crystal	symmetry	theory	energy of formation [eV/atom]
As3SbSTe5	R3m	PET-OMat-S+D3(BJ) (machine-learned potential)	-0.04
CoNi2Rh3Al6	Pm	MACE-MPA-0 (machine-learned potential)	-0.86